We ran HISS on the point defect Rh_Zr in monoclinic ZrO2 (P21/c) (net spin 1 μB at charge -4 and 0 μB at charge -5, in a metastable form at charge -5) (remark: one charge is never the lowest (negative U); it has rearranged away from the named sites; a lower electronic state was found; one vibration describes it poorly; the host also self-traps holes; such values missed their lab check) and found that its emission FWHM at 0 K for hole capture in charge state -5 is 0.41 eV.
We ran HSE06 on r²SCAN geometries on a Ga atom (neighbours O at 1.89, 1.93, 1.94 and 2.05 Å; H at 1.63 Å; nearest metal Zn at 3.18 Å; 1.63 Å from the defect) at an O vacancy holding one H (charge -1; as H on metal; the missing O was bonded to 2 In and 2 Ga; nearest metals Ga at 1.8 Å, Ga at 2.2 Å, In at 2.3 Å, In at 2.3 Å and Ga at 3.4 Å) in amorphous indium gallium zinc oxide with an atomic ratio of In:Ga:Zn = 4:1:1 (remark: such values missed their lab check; a learned potential made the glass; the structure isn't a minimum in HSE06; it may ionize in a larger cell; metals trap two of the electrons, and in HSE06 such forms are almost never as stable as charge +1) and found that its ⁷¹Ga C_Q is 9.1 MHz and its ηQ is 0.55.
When an S atom (bonded to C, and to Ir of the surface) of intact adsorbed COS on Ir(111) slab with a p(2×2) array of O adatoms in threefold fcc positions (¼ monolayer) (coverage 0.98 per nm²) is calculated with RPBE ΔSCF on r²SCAN+rVV10 geometries (remark: not checked against measurements; at best metastable, as a reacted form is lower), the S 2p3/2 binding energy shift relative to S bonded to C in gas-phase COS (work function of the adsorbate-free surface added) is -3.81 eV.
When the point defect K_C in zinc-blende SiC (charge +3, no free-carrier scattering, 1e20 defects/cm³) is calculated with PBEsol (partly with r²SCAN force constants) + T-matrix and Boltzmann transport (remark: the same calculation in r2SCAN missed its lab check on dopants that give free carriers; the defect's scattering is probably a little low; may not be converged in the phonon mesh; from a small supercell, whose images affect the defect strongly), the lattice thermal conductivity κL at 300 K including only the force-constant perturbation of the defect is 192 W/m·K.